Simulation summary

HfSe3TaTe (#156), I on the Te site, 1 out of 4 by rev-vdW-DF2 -> average DOS within approximately ±0.4 eV of the Fermi level 0.368 states/eV per atom